Calculated properties

According to HISS, a sheet of InBiS has an electron affinity of 3.14 eV.

At the r2SCAN level, a (010) slab of monoclinic In<sub>4</sub>AlP<sub>2</sub>Sb<sub>3</sub> (Cm) (6.5 Å slab) shows an electron affinity of 4.48 eV.

According to r2SCAN, the (100) surface of Cs2CuAuCl6 (I4/mmm) (10.7 Å film) has an electron affinity of 5.34 eV.

According to MS-B86bl, a (110) slab of orthorhombic Sr<sub>2</sub>OTe (Cmcm) (8.1 Å slab) has an electron affinity of 1.53 eV.

According to r2SCAN+rVV10, a (11-20) slab of trigonal RbCrVCl<sub>6</sub> (P312) (12.4 Å slab) has an electron affinity of 5.15 eV.

According to WC, the (11-20) surface of RbAuTe (P63/mmc) (9.4 Å film) has an electron affinity of 2.50 eV.

According to PBEsol, a (100) slab of triclinic RbCl<sub>3</sub> (P-1) (5.5 Å slab) has an electron affinity of 4.35 eV.

According to TASK, a sheet of PdGeSe4 has an electron affinity of 5.02 eV.

According to PBEsol, the (100) surface of BaIn2Te4 (I422) (16.9 Å film) has an electron affinity of 4.30 eV.

At the rev-vdW-DF2 level, a (10-11) slab of rhombohedral Li<sub>2</sub>SrAg<sub>2</sub>P<sub>2</sub> (R-3m) (7.4 Å slab) shows an electron affinity of 3.43 eV.

According to rVV10, a 2D sheet of rhombohedral SnSe<sub>2</sub> (R-3m) (1-layer) has an electron affinity of 5.49 eV. In experiments on SnSe2 (P-3m1), the electron affinity is 5.18 eV (n-type).

According to r2SCAN+D3(BJ)-ATM, a 2D sheet of monoclinic ordered GaSe<sub>0.25</sub>S<sub>0.75</sub> (C2/m) (2-layer) has an electron affinity of 3.61 eV.

According to HSE06, the (010) surface of NaAlSe2 (C2/c) (4.4 Å film) has an electron affinity of 2.47 eV.

At the r2SCAN level, the (010) surface of ZrTiTe3 (P21/m) (3.8 Å film) shows an electron affinity of 4.69 eV.

According to HISS, a (11-20) slab of rhombohedral ordered Rb<sub>0.8</sub>K<sub>0.2</sub>H (R-3m) (4.1 Å slab) has an electron affinity of 0.75 eV.

According to WC, a (110) slab of orthorhombic HgZnSSe (P222<sub>1</sub>) (12.2 Å slab) has an electron affinity of 4.60 eV.